{"formula": "VGaBa2O6", "sg": "Fm-3m, #225", "case": "using the Ba2GaTaO6 cell parameters", "xc": "r2SCAN0+SOC", "computed minimum vertical band gap [eV]": 3.714}
{"formula": "NiScMg", "sg": "Cmcm, #63", "xc": "DFT (PBEsol)", "remark": "without LO-TO splitting", "ω_max(Γ) [1/cm]": 389}
{"formula": "HgCd5Se4Te2", "sg": "P3m1, #156", "xc": "MACE-MPA-0+D3(BJ) (machine-learned potential)", "minimum optical phonon frequency ω_min at the Γ point (imaginary modes negative) [1/cm]": 16.38}
{"formula": "Cu2CdSnSSe3", "sg": "Cm", "case": "+3% uniaxial strain along [010]", "xc": "DFT-LDA", "energy relative to the unstrained structure [meV per atom]": 4.414, "uniaxial normal stress (compression negative) [GPa]": 2.173}
{"formula": "CoRhTa", "sg": "P63/mmc, #194", "xc": "HSE06 hybrid DFT", "remark": "without LO-TO splitting", "ω_max(Γ) [1/cm]": 250}
{"formula": "KCsH2I4", "sg": "I422, #97", "case": "under 1.5 GPa", "xc": "DFT (PBEsol)", "computed minimum vertical band gap [eV]": 3.792}
{"formula": "RaAg2SiS4", "sg": "I-42m, #121", "xc": "DFT (PBEsol)", "elastic stiffness constant C13 [GPa]": 42.25, "elastic stiffness constant C33 [GPa]": 57.34, "elastic stiffness constant C44 [GPa]": 17.70, "Poisson's ratio (Voigt–Reuss–Hill average)": 0.370, "polycrystalline longitudinal sound velocity [km s⁻¹]": 3.788, "polycrystalline transverse sound velocity [km s⁻¹]": 1.722}
{"formula": "LaAuAl", "sg": "Imm2", "xc": "DFT (PBEsol)", "near-Fermi-level density of states (DOS, window half-width ≈ 0.4 eV) [states/eV per atom]": 0.660, "GH [GPa]": 31.77, "aggregate Young's modulus Y (VRH) [GPa]": 83.94, "highest Γ-point phonon frequency of the simulation cell [1/cm]": 277.8, "Drude ħω_p (rms average over x, y and z) [eV]": 3.097, "ρ0λ averaged over transport directions [10⁻¹⁶ Ω m²]": 20.70}
{"formula": "ZnCu2Mg3Si2", "sg": "P3m1, #156", "xc": "PET-OMat-S (machine-learned potential)", "compression modulus [GPa]": 62}
{"formula": "AuTaF6", "sg": "P42/mcm", "xc": "GW (G0W0 from HSE06)", "computed Eg [eV]": 5.5}
{"formula": "Mg2SiO4", "sg": "P-3m1, #164", "case": "uniaxial [11-20] strain of +1.2%", "xc": "HSE06 hybrid DFT", "computed Eg [eV]": 6.6, "experiment": "unstrained Mg2SiO4 (forsterite, Pnma): band gap 8.7 eV (300 K, normal-incidence specular reflectance)"}
{"formula": "MgGe2S2Se", "sg": "I4/mmm", "xc": "HSE06 hybrid DFT", "optical absorption threshold at 10 per micron [eV]": 1.542, "reflectivity at 589 nm [%]": 50.98, "refractive index n (λ = 589 nm)": 4.816, "extinction coefficient at 589 nm": 2.340, "refractive index n (λ = 193 nm)": 1.582, "extinction coefficient at 193 nm": 1.804}
{"formula": "Zn6SeS5", "sg": "P-62m, #189", "xc": "HSE06 hybrid DFT", "theoretical density [g/cc]": 5.144, "nearest-neighbor distance averaged over all atoms [Å]": 2.510, "unit cell dimension a [Å]": 6.294, "length of lattice vector c [Å]": 5.942, "average Zn-site bond length (6 nearest neighbors) [Å]": 2.572}
{"formula": "AuAgC2N2S2", "sg": "Pmn21, #31", "xc": "HISS", "electron effective mass [m_e]": 0.69}
{"formula": "InSnAu4", "sg": "Cmmm, #65", "xc": "r2SCAN meta-GGA", "volume per atom [Å3/atom]": 20}
{"formula": "InAl7O12", "sg": "Pm, #6", "xc": "r2SCAN+rVV10", "hole effective mass (harmonic mean over directions) [m_e]": 3.288}